Computed values

As1 Ga1, (Sn_{Ga}–O_{As}) defect complex, charge +1, spin 1/2, about C3v symmetry, nucleus: As with 3 Ga at 2.46 to 2.47 Å and 1 Sn at 2.61 Å, 2.61 Å from the atom with the most spin, mean of 3 alike by DD-PBE0 on HSE06 geometries (remark: this charge is never the stable one; the isotropic part lacks core polarization) -> ⁷⁵As isotropic hyperfine coupling constant a_iso 9.19 MHz, b(⁷⁵As) (anisotropic hf term, A∥ = a + 2b) 29.7 MHz